First-principles data

* Ba2HFBr2 in P-4m2: r2SCANh calculated lowest direct band-gap energy E_dir 4.947 eV
* SnPbSr4S6 in C2/m: PET-MAD-S 1.6 (machine-learned potential) wavenumber of the lowest-lying optical phonon at the Brillouin zone centre (negative if imaginary) -87.04 1/cm
* Co3Rh2 in I4/mmm, at 6 gigapascals: MACE-MPA-0 (machine-learned potential) mean atomic volume 12.1 A^3/atom
* WMoCa6O12 in R-3: r2SCAN0 calculated band gap 5.17 eV
* BaZrO3 (barium zirconate) in I4/mcm, under +4.5% shear between [100] and [001]: WC (remark: doubtful) hole conductivity effective mass (directional harmonic mean) 1.696 m_e
* PdAu4Ag in F-43m: EAM (force field) polycrystalline longitudinal elastic wave velocity v_l 3.387 km/s, polycrystalline transverse sound velocity 1.420 km/s, Debye temperature derived from elastic moduli 184.1 K
* Ti4O5 in I4/m, -2% biaxial strain in the (100) plane: DFT-HSE06 calculated band gap 0.00 eV
* U2Ir2Ga in P4/mbm: WC net magnetization 0.20 μB/atom
* ZnNi5 in Cmmm, -3% uniaxial strain along [100]: DFT-HSE06 (remark: doubtful: the cells may be in different spin or electronic states, so their differences needn't come from the stated change) net magnetization 0.57 μB/atom
* Al3Co2Ni in I4/mmm: DFT-r2SCAN D_calc 6.161 g/cm³, avg. NN distance r_NN 2.460 angstrom, length of lattice vector a 4.023 angstrom, c lattice constant 17.16 angstrom, Ni-site bond length averaged over the 8 nearest neighbours 2.476 angstrom
* MgCoMn2 in F-43m: BEEF-vdW (remark: doubtful) net magnetization 0.26 μB/atom
* SnCdAg2S2Se2 in P1: DFT-r2SCAN (remark: doubtful: the gap is so narrow that the bands may be crossed or inverted) calculated band gap 0.14 eV